First-principles data

| compound | space group | theory | density of states within about 0.4 eV of the Fermi level [states/eV per atom] | spin polarisation near the Fermi level [%] | largest spin moment on one atom [μB] |
|---|---|---|---|---|---|
| tetragonal Co1 Ir2 Ni1 | No. 123 | r²SCAN | 1.066 | 5.75 | 2.159 |